Computed values

Within SevenNet-l3i5+D3(BJ) (machine-learned potential), a 2D sheet of WMo2S6 [#8] (4 monolayers) is found to have an energy of cleavage of 0.6 J m⁻².
A sheet of TiCl2 was studied in GGA-PBEsol, where its E_vac − E_VBM equals 4.2 eV.
A neutral vacant silicon site (VSi) in NpNi2Si2 [#139] (40-atom cell, chemical potentials of the pure elements) was studied in GGA-PBEsol (remark: doubtful), where its ΔEf equals 3.1 eV.
Within TM, a gallium substitutional on platinum (GaPt) in RhPtCuAl [#216] (on 1 of 8 sublattice sites) is found to have a density of states within about 0.4 eV of the Fermi energy of 0.301 states/eV per atom.
Within optPBE-vdW, a Pt2NiCu3(001) slab [#141] (22.0 Å thick layer) (remark: doubtful: it includes the strain energy of another functional's geometry) is found to have a γ_surf of 1.7 J m⁻².
Within PET-OMat-S (machine-learned potential), a NbCoGe(010) slab [#62] (7.4 Å thick layer) is found to have a γ_surf of 2.3 J m⁻².
Within GGA-PBEsol, a ThNF(10-10) slab [#166] (4.6 Å thick layer) is found to have an E_vac − E_VBM of 3.8 eV.
AgInBi [F-43m] was studied in HSE03 (remark: doubtful), where its density of states within about 0.2 eV of the Fermi energy equals 0.546 states/eV per atom and its mean Fermi speed equals 8.896 10⁵ m/s.